Calculated properties

compound  space group  case  method  remark  substitution energy [eV]
AgPt9Mg2  P4/mmm, #123  In on the Mg site, 1 out of 8  SevenNet-l3i5 (machine-learned potential)  -  0.77
KCNSe  P21/c  Rb substituting for K, 1 in 8  GGA-PBEsol  doubtful: the cell isn't fully relaxed  -0.02
Al3AgNi2  P3m1, #156  Co on the Ni site (6-fold site), 1 out of 8  optB88-vdW  doubtful: it includes the strain energy of another functional's geometry  0.25
anorpiment (arsenious sulfide)  -  Br on the S site (site 5 of 6), 1 out of 24  HSE06+D3(BJ)  doubtful: it includes the strain energy of another functional's geometry  0.56
Al2GaN3  P4/nmm, #129  O on the N site (next to 5 Al and 1 Ga), 1 out of 24  GGA-PBEsol  -  -1.35
TaB2  P-3m1  Re substituting for Ta, 1 in 18  PET-MAD-S 1.6 (machine-learned potential)  -  2.61
H4MnO2Cl2  C2/m, #12  S on the Cl site, 1 out of 8  r²SCAN  not the ground state  2.24
ZnCd2S3  P63mc, #186  Hg on the Zn site, 1 out of 6  GGA-PBEsol  -  1.04
NiAg11Sn4  Pmm2  Bi substituting for Sn (site 1 of 4), 1 in 8  r²SCAN  -  0.24
HgCdSSe  Pm, #6  Mg on the Cd site (site 1 of 2), 1 out of 8  r²SCAN  -  -1.52
TiAu4  C2/m  Pb substituting for Ti, 1 in 6  MACE-MPA-0 (machine-learned potential)  -  1.83
IrPtSi4  Fddd  Ga substituting for Si, 1 in 16  HSE  -  0.02